Calculated properties

Compound; Space group; System; Theory; Remark; Calculated band gap E_g [eV]
FeRuSnZr; #215; -; r2SCAN meta-GGA; doubtful: the gap is so narrow that the bands may be crossed or inverted; 0.13
Ba2HfO4(001) slab; #139; 13.3 Å thick; PBE0@PBE; -; 4.76
Ca2CdPt2(010) slab; #71; 8.7 Å thick; DFT (PBEsol); -; 0.00
AlS2Sn(100) slab; #140; 15.6 Å thick; DFT (PBEsol); -; 0.00